At the r2SCAN meta-GGA level, NdRe4Si2 (space group Pnnm) (remark: 4f levels left out) shows a calculated band gap of 0.00 eV.